First-principles data

InGaZnO$_{4}$ in the amorphous phase, Ga atom (bonded to 4 O; 2.66 Å from the defect) at interstitial H (charge -1; as a hydroxyl; nearest metals In at 2.5 Å, Ga at 2.6 Å, Ga at 2.7 Å, In at 2.8 Å and Ga at 2.9 Å) / LAK on r²SCAN geometries (remark: such values missed their lab check; a learned potential made the glass; metals trap two of the electrons, and in HSE06 such forms are almost never as stable as charge +1) / C_Q(⁷¹Ga) 26.4 MHz